monoclinic RhTaO₄ (P2/c, #13), Mn atom occupying a Rh lattice site (Mn_Rh), 1 in every 4 substituted by DFT-r2SCAN -> net spin magnetic moment per cell 4 μ_B, maximum spin magnetic moment on a single atom 3.541 μ_B
hexagonal tungsten trioxide (P6/mmm, #191), Cu atom occupying a W lattice site (Cu_W), 11.1% Cu doping by DFT-PBEsol (remark: doubtful: the moment doesn't fit the electron count, so bands are partly filled on this k-mesh) -> net spin magnetic moment per cell 3.888 μ_B, maximum spin magnetic moment on a single atom 0.964 μ_B
tetragonal Ru₂CoAl₃ (P4/nmm, #129), neutral Ru on the Al site (Ru_Al) (8-fold site), cell size N_atoms = 24 by DFT-PBEsol (remark: doubtful) -> net spin magnetic moment per cell 1.659 μ_B
cubic indium disilicate (Fd-3m, #227), W atom occupying an In lattice site (W_In), 1 in every 8 substituted by DFT (LDA) (remark: doubtful: the moment doesn't fit the electron count, so bands are partly filled on this k-mesh) -> net spin magnetic moment per cell 1.162 μ_B, maximum spin magnetic moment on a single atom 0.539 μ_B
monoclinic MgGa₂Se₂Te₂ (C2, #5), Li atom occupying a Mg lattice site (Li_Mg), 1 in every 5 substituted by DFT (LDA) (remark: doubtful) -> net spin magnetic moment per cell 0.001 μ_B, maximum spin magnetic moment on a single atom 0.000 μ_B
rhombohedral K₂InBiCl₆ (R3, #146), Sr atom occupying a K lattice site (Sr_K) (site 2 of 2), 1 in every 8 substituted by r2SCAN+D3(BJ) -> net spin magnetic moment per cell 1 μ_B, maximum spin magnetic moment on a single atom 0.424 μ_B
orthorhombic InAl₂NP₂ (Imm2, #44), Cd atom occupying an In lattice site (Cd_In), 1 in every 5 substituted by r2SCAN+rVV10 (remark: doubtful) -> net spin magnetic moment per cell 0.258 μ_B, maximum spin magnetic moment on a single atom 0.019 μ_B
monoclinic CaAgF₄ (C2/c, #15), neutral Ag vacancy defect (Vac_Ag), cell size N_atoms = 24 by AM05 -> net spin magnetic moment per cell 1 μ_B, maximum spin magnetic moment on a single atom 0.246 μ_B
monoclinic Ga₄Al₃N₅P₂ (Cm, #8), Hg atom occupying a Ga lattice site (Hg_Ga) (site 3 of 4), 1 in every 8 substituted by DFT-HSE06 (remark: doubtful) -> net spin magnetic moment per cell 0.000 μ_B, maximum spin magnetic moment on a single atom 0.103 μ_B
Ag₂HfCl₆, Pb atom occupying an Ag lattice site (Pb_Ag) in a sheet, 1 in every 8 substituted by DFT-PBEsol (remark: doubtful) -> net spin magnetic moment per cell 0.500 μ_B, maximum spin magnetic moment on a single atom 0.064 μ_B
trigonal CaMgGe (P31m, #157), neutral Ge vacancy defect (Vac_Ge) (next to 3 Ca and 6 Mg), cell size N_atoms = 27 by DFT-r2SCAN (remark: doubtful: the moment doesn't fit the electron count, so bands are partly filled on this k-mesh) -> net spin magnetic moment per cell 0.518 μ_B, maximum spin magnetic moment on a single atom 0.030 μ_B
pyrite-type SiN₂, Rh atom occupying a Si lattice site (Rh_Si), 1 in every 16 substituted by PBEsol+SOC -> net spin magnetic moment per cell 0.988 μ_B, maximum spin magnetic moment on a single atom 0.422 μ_B, largest orbital moment magnitude on any atom 0.003 μ_B
trigonal ordered Ga₀.₆₂₅Al₀.₃₇₅P₀.₃₇₅As₀.₆₂₅ (P3m1, #156), neutral Ga self-interstitial (Gaᵢ), cell size N_atoms = 48 by r2SCAN+D4 (remark: doubtful) -> net spin magnetic moment per cell 0.370 μ_B, maximum spin magnetic moment on a single atom 0.028 μ_B
triclinic MgAuF₅ (P-1, #2), neutral Au vacancy defect (Vac_Au), cell size N_atoms = 28 by TM -> net spin magnetic moment per cell 1.001 μ_B, maximum spin magnetic moment on a single atom 0.515 μ_B
rhombohedral ZrGe₂N₄ (R3m, #160), Al atom occupying a Ge lattice site (Al_Ge) (3-fold site), 1 in every 8 substituted by TPSS -> net spin magnetic moment per cell 1 μ_B, maximum spin magnetic moment on a single atom 0.069 μ_B
monoclinic calcium metagermanate (C2/c, #15), neutral Ca on the Ge site (Ca_Ge), cell size N_atoms = 40 by DFT-PBEsol (remark: doubtful: two programs disagree under PBEsol) -> net spin magnetic moment per cell 0.000 μ_B
orthorhombic ordered Cd₀.₇₅Zn₀.₂₅S₀.₅Te₀.₅ (Pmm2, #25), neutral Cd vacancy defect (Vac_Cd) (next to 4 Te), cell size N_atoms = 32 by DFT (LDA) (remark: doubtful) -> net spin magnetic moment per cell 0.000 μ_B
cubic magnesium peroxide (Pa-3, #205), Sc atom occupying a Mg lattice site (Sc_Mg), 1 in every 16 substituted by mBJ -> net spin magnetic moment per cell 1 μ_B, maximum spin magnetic moment on a single atom 0.298 μ_B
hexagonal silica (P6₃22, #182), Be atom occupying a Si lattice site (Be_Si), 1 in every 12 substituted by DFT-r2SCAN -> net spin magnetic moment per cell 2 μ_B
NbWMo6 (P4/mmm), Mn substituting for W, 1 in 4 by DFT-r2SCAN (remark: doubtful) -> net spin magnetic moment per cell 2.264 μ_B
L10 VRh, Co atom occupying a vanadium lattice site (Co_V), 1 in every 16 substituted by DFT-r2SCAN (remark: doubtful) -> net spin magnetic moment per cell 2.37 μ_B
Eu3B2O6 (R-3c), Al substituting for B, 1 in 8 by DFT-PBEsol -> net spin magnetic moment per cell 82 μ_B, maximum spin magnetic moment on a single atom 6.632 μ_B
trigonal zinc silicate (P-3m1, #164), N atom occupying an O lattice site (N_O) (4-fold site), 12.5% N doping by rSCAN -> net spin magnetic moment per cell 1 μ_B, maximum spin magnetic moment on a single atom 0.418 μ_B
monoclinic ordered InP₀.₄Sb₀.₆ (Cm, #8), Pb atom occupying an In lattice site (Pb_In) (site 3 of 5), 1 in every 15 substituted by r2SCAN+rVV10 (remark: doubtful) -> net spin magnetic moment per cell 0.291 μ_B, maximum spin magnetic moment on a single atom 0.051 μ_B
tetragonal FeWO₄Cl (P4/nmm, #129), neutral Cl self-interstitial (Clᵢ), cell size N_atoms = 28 by TASK (remark: not the ground state) -> net spin magnetic moment per cell 19 μ_B, maximum spin magnetic moment on a single atom 4.195 μ_B
orthorhombic ordered In₀.₂₅Ga₀.₂₅Al₀.₅N (Amm2, #38), neutral Ga vacancy defect (Vac_Ga), cell size N_atoms = 32 by DFT-PBEsol -> net spin magnetic moment per cell 2.999 μ_B, maximum spin magnetic moment on a single atom 0.535 μ_B
cubic HfCrRuAl (F-43m, #216), Ti atom occupying a Cr lattice site (Ti_Cr), 1 in every 8 substituted by DFT-r2SCAN -> net spin magnetic moment per cell 22 μ_B, maximum spin magnetic moment on a single atom 3.291 μ_B
γ-Y2Si2O7 (P21/c), In substituting for Si, 1 in 8 by BEEF-vdW -> net spin magnetic moment per cell 0.999 μ_B, maximum spin magnetic moment on a single atom 0.185 μ_B
orthorhombic SiSSe (Cmmm, #65), Sb atom occupying a Si lattice site (Sb_Si), 1 in every 8 substituted by r2SCAN+D3(BJ)-ATM -> net spin magnetic moment per cell 1 μ_B, maximum spin magnetic moment on a single atom 0.178 μ_B
Mg3MoO6 (R3), Sb substituting for Mg (site 1 of 3), 1 in 21 by DFT-r2SCAN -> net spin magnetic moment per cell 3 μ_B
BaCoO3 (R-3m), neutral O interstitial, 30-atom cell by DFT-HSE06 -> net spin magnetic moment per cell 6 μ_B, maximum spin magnetic moment on a single atom 1.025 μ_B
cubic Ba₂UZnO₆ (Fm-3m, #225), Os atom occupying a U lattice site (Os_U), 1 in every 4 substituted by PBEsol+SOC (remark: doubtful: the moment doesn't fit the electron count, so bands are partly filled on this k-mesh) -> net spin magnetic moment per cell 1.807 μ_B, maximum spin magnetic moment on a single atom 1.050 μ_B, largest orbital moment magnitude on any atom 0.578 μ_B